{"compound": "Zr3Zn", "space_group": "#47", "method": "r2SCAN-L", "ΔE_f [eV/atom]": -0.09}